First-principles data

With PBE0-D3(BJ)/SMD//B3LYP-D4, we obtain for Ga-Sb bond breaking by HF(aq) in GaSb modeled as a Ga(OH)2(H2O)-SbH2 cluster (3 additional explicit waters, etchant concentration 1 mol/L, via initial coordination of the entering group to the metal) (remark: this method missed its lab check; includes the metal's uptake of water; the metal may hold too few waters) a free energy of the product complex with respect to the isolated reactants at 25 °C of 1.6 kJ/mol.

Calculations on the aqueous cleavage of the Si-Ge bond of Si(GeH3)(OH)2-GeH3 (a cluster model of SiGe) by HF with acetic acid (3 further explicit waters, etchant at 1 mol/L, its parts already together, associative path) with r2SCAN-D4/SMD//B3LYP-D4 (remark: this method missed its lab check) yield a free energy of the product complex with respect to the isolated reactants at 25 °C of -92.9 kJ/mol.